{"formula": "exchange reaction HfH2F2(g) + AlH3(g) → HfH3F(g) + AlH2F(g)", "xc": "PW6B95-D3(BJ)//ωB97X-D3(BJ)", "remark": "not checked against measurements", "ΔH of reaction at 298 K [kJ mol⁻¹]": 55.0}
{"formula": "the gas-phase protolysis InCl2F + HCl → InCl3 + HF", "xc": "PW6B95-D3(BJ)//ωB97X-D3(BJ)", "ΔH of reaction at 298 K [kJ mol⁻¹]": -55.6}
{"formula": "the gas-phase protolysis PtClI(CO)2 + HI → PtI2(CO)2 + HCl", "xc": "PBE0-D3(BJ)//ωB97X-D3(BJ)", "remark": "the same calculation in ωB97M-V missed its lab check on transition metals' reaction enthalpies", "ΔH of reaction at 298 K [kJ mol⁻¹]": -49.4}
{"formula": "the gas-phase insertion Ta(CH3)3Cl2 + SiCl2 → Ta(SiCl3)(CH3)3Cl", "xc": "ωB97M-V//ωB97X-D3(BJ)", "remark": "this method missed its lab check on transition metals' reaction enthalpies", "ΔH of reaction at 298 K [kJ mol⁻¹]": -77.5, "ΔG_rxn (100 °C, 1 bar) [kJ mol⁻¹]": -9.9, "ΔG_rxn (200 °C, 1 bar) [kJ mol⁻¹]": 8.2, "ΔG_rxn (300 °C, 1 bar) [kJ mol⁻¹]": 26.0, "ΔG_rxn (400 °C, 1 bar) [kJ mol⁻¹]": 43.6}
{"formula": "the gas-phase ligand exchange InH2F + BH3 → InH3 + BH2F", "xc": "r2SCAN-D4//ωB97X-D3(BJ)", "remark": "not checked against measurements", "ΔH of reaction at 298 K [kJ mol⁻¹]": -69.5}
{"formula": "reaction AlH(CH3)2 + (CH3)3CNH2 → AlH((CH3)3CNH)(CH3) + CH4 in the gas phase", "xc": "PBE0-D3(BJ)//ωB97X-D3(BJ)", "ΔH of reaction at 298 K [kJ mol⁻¹]": -96.1}
{"formula": "exchange reaction SiHCl3(g) + SnCl4(g) → SiCl4(g) + SnHCl3(g)", "xc": "r2SCAN-D4//ωB97X-D3(BJ)", "remark": "not checked against measurements", "ΔH of reaction at 298 K [kJ mol⁻¹]": -18.3}
{"formula": "the gas-phase protolysis TiH3F + H2 → TiH4 + HF", "xc": "r2SCAN-D4//ωB97X-D3(BJ)", "remark": "the same calculation in ωB97M-V missed its lab check on transition metals' reaction enthalpies", "ΔH of reaction at 298 K [kJ mol⁻¹]": 250.5}
{"formula": "the gas-phase abstraction Sc(Me-amd)3 + H → Sc(CH3NC(CH2)NCH3)(Me-amd)2 + H2", "case": "Me-amd: N,N'-dimethylacetamidinate", "xc": "r2SCAN-D4//ωB97X-D3(BJ)", "remark": "the same calculation in ωB97M-V missed its lab check on transition metals' reaction enthalpies", "ΔH of reaction at 298 K [kJ mol⁻¹]": -46.3}
{"formula": "gas-phase formation of InI3 and HCl from InClI2 and HI by protonolysis", "xc": "r2SCAN-D4//ωB97X-D3(BJ)", "ΔH of reaction at 298 K [kJ mol⁻¹]": -27.3}
{"formula": "gas-phase reaction Cu(acac) + Si2H6 → Cu(SiH3)2(acac)", "case": "acac: acetylacetonate", "xc": "r2SCAN-D4//ωB97X-D3(BJ)", "remark": "the same calculation in ωB97M-V missed its lab check on transition metals' reaction enthalpies; the bond is only partly broken in the product", "ΔH of reaction at 298 K [kJ mol⁻¹]": -127.8}
{"formula": "gas-phase formation of SiHCl2SCH3 and H2 from SiH2Cl2 and CH3SH by protonolysis", "xc": "r2SCAN-D4//ωB97X-D3(BJ)", "ΔH of reaction at 298 K [kJ mol⁻¹]": -59.9}